Calculated properties

- tetragonal GeInMoO6 [No. 102]: r2SCAN+U bulk elastic modulus 231 GPa
- tetragonal MoNTi [No. 129]: DFT (r2SCAN) bulk elastic modulus 260 GPa
- orthorhombic Co2InSc6 [No. 71]: DFT (r2SCAN) bulk elastic modulus 74 GPa
- monoclinic NbO9Sr3V2 [No. 3]: r2SCAN+U bulk elastic modulus 173 GPa